DFT results

With PBEsol+DMFT, we obtain for BaCo₂Sb₂ in I4/mmm, tetragonal (on the lattice of BaRh2Sb2) a long-time d-shell moment in the paramagnet (maximum over sites) of 0.442 μB, a highest instantaneous on-site magnetic moment of the d electrons of 1.471 μB and an effective mass enhancement of 1.716.
With PBEsol+DMFT, we obtain for CrAg₈ in I4/mmm, tetragonal a long-time d-shell moment in the paramagnet (maximum over sites) of 4.605 μB and a highest instantaneous on-site magnetic moment of the d electrons of 4.650 μB.
Calculations on Ru₂IrSi₃ in P4/mmm, tetragonal with PBEsol+DMFT yield a long-time d-shell moment in the paramagnet (maximum over sites) of 0.090 μB, a highest instantaneous on-site magnetic moment of the d electrons of 1.407 μB and an effective mass enhancement of 1.047.
Calculations on TiCoAgCu in F-43m, cubic with PBEsol+DMFT yield a long-time d-shell moment in the paramagnet (maximum over sites) of 0.729 μB, a highest instantaneous on-site magnetic moment of the d electrons of 1.654 μB and an effective mass enhancement of 1.895.
With PBEsol+DMFT, we obtain for MnNiIrPt in Pmmm, orthorhombic (on the lattice of VNiIrPt) a long-time d-shell moment in the paramagnet (maximum over sites) of 3.374 μB and a highest instantaneous on-site magnetic moment of the d electrons of 3.592 μB.
With PBEsol+DMFT, we obtain for titanium nitride bromide in R-3m, rhombohedral a long-time d-shell moment in the paramagnet (maximum over sites) of 0.000 μB and a highest instantaneous on-site magnetic moment of the d electrons of 1.315 μB.
Calculations on LaPd₂Ga in R-3m, rhombohedral with PBEsol+DMFT yield a long-time d-shell moment in the paramagnet (maximum over sites) of 0.017 μB, a highest instantaneous on-site magnetic moment of the d electrons of 0.727 μB and an effective mass enhancement of 1.009.
Calculations on Hf3NbC2N2 in Pmm2 with PBEsol+DMFT yield a long-time d-shell moment in the paramagnet (maximum over sites) of 0.076 μB, a highest instantaneous on-site magnetic moment of the d electrons of 1.657 μB and an effective mass enhancement of 1.041.
Calculations on HfTi₂B₆ in P6/mmm, hexagonal (on the lattice of HfZr2B6) with PBEsol+DMFT yield a long-time d-shell moment in the paramagnet (maximum over sites) of 0.045 μB, a highest instantaneous on-site magnetic moment of the d electrons of 1.549 μB and an effective mass enhancement of 1.093.
Calculations on dimanganese phosphide in P4/nmm, tetragonal (on the lattice of Mn2As) with PBEsol+DMFT yield a long-time d-shell moment in the paramagnet (maximum over sites) of 3.784 μB and a highest instantaneous on-site magnetic moment of the d electrons of 3.893 μB.
Calculations on Ir₂RhZn in Pmm2, orthorhombic with PBEsol+DMFT yield a long-time d-shell moment in the paramagnet (maximum over sites) of 0.082 μB, a highest instantaneous on-site magnetic moment of the d electrons of 1.208 μB and an effective mass enhancement of 1.055.
Calculations on HfZrRh2Sb2 in R3m with PBEsol+DMFT yield a long-time d-shell moment in the paramagnet (maximum over sites) of 0.029 μB and a highest instantaneous on-site magnetic moment of the d electrons of 1.169 μB.